Task: estimate the DFT-HSE06 result for InMnV (I4mm).
Answer: density of states within about 0.2 eV of the Fermi level 0.574 states/eV per atom, mean Fermi velocity 4.187 10⁵ m/s, shear modulus (Hill average) 101.8 GPa, Young's modulus (Hill average) 254.4 GPa, elastic constant C11 311.2 GPa and elastic constant C12 115.8 GPa

Task: estimate the DFT-r2SCAN result for LaCaNaBr6 (P3).
Answer: static dielectric constant 12

Task: estimate the DFT-r2SCAN result for CdMg2 (C2/c).
Answer: electron-phonon coupling constant λ 0.284 and electrons' mean free path at 300 K 18.85 nm

Q: What does DFT-PBEsol give for In2Al2NSb3 (P-4m2)?
A: The density of states within about 0.2 eV of the Fermi level is 0.184 states/eV per atom, the shear modulus (Hill average) is 21.05 GPa, the Young's modulus (Hill average) is 56.55 GPa, the elastic constant C11 is 86.97 GPa, the elastic constant C12 is 49.51 GPa and the elastic constant C13 is 48.14 GPa.

Task: estimate the SOGGA result for SnLiAs (R-3m) (-2% biaxial strain in the (10-10) plane).
Answer: lowest optical phonon at the zone centre (negative if imaginary) 68.64 cm⁻¹

Task: estimate the DSH+SOC result for InLaSe2 (R3m) (on the lattice of YInSe2).
Answer: calculated smallest direct gap 1.637 eV

Q: What does DFT-r2SCAN give for VZr3C4 (Cmmm)?
A: The density is 6.439 g/cm³, the mean distance to the nearest neighbour is 2.250 Å, the lattice constant a is 6.483 Å, the lattice constant b is 9.133 Å, the lattice constant c is 3.247 Å and the mean distance from the V site to its 6 nearest neighbours is 2.218 Å.

Q: What does DFT-PBEsol give for BiZr4As3Se4 (Cm)?
A: The formation energy is -1.1 eV per atom.

Task: estimate the MACE-MPA-0 (machine-learned potential) result for Ta2AlScO8 (P2/m) (remark: without LO-TO splitting).
Answer: highest zone-center phonon 796 cm⁻¹

Q: What does DFT-HSE06 give for ZrSi2C3 (Imm2) (-1.5% uniaxial strain along [010])?
A: The lattice constant a is 3.206 Å, the lattice constant b is 9.763 Å, the lattice constant c is 4.607 Å, the density is 4.224 g/cm³, the mean distance to the nearest neighbour is 1.924 Å and the shortest distance from C to its first shell of neighbours is 1.878 Å.

Q: What does DFT-r2SCAN give for Na2KP (Pmmn)?
A: The electron effective mass is 0.15 electron masses.

Q: What does DFT-r2SCAN give for NaBVO4 (I-4)?
A: The largest spin moment on one atom is 0.812 μB.